Simulation summary

According to r2SCAN+rVV10, the band of the rock of CH3 bonded to N (the 2nd highest in wavenumber of 3 such; 3 modes per cell) at the reacting site after the step La-O-H* + Hf(NMe2)4 → La-O-Hf(NMe2)3* + HNMe2 (earlier: LaCp3 binds at O-H and loses Cp as CpH, then H2O replaces the grafted group's Cp with OH, releasing CpH (twice)) on α-cristobalite SiO2(101) surface with 4.9 single silanol groups per nm² (1.6 nm² supercell) (remark: such values missed their lab check in r2SCAN+rVV10; other bonds also changed, which the equation doesn't show; the product may have lower forms) has a harmonic wavenumber of the band's lowest mode of 1149 cm-1 and a harmonic wavenumber of the band's highest mode of 1154 cm-1.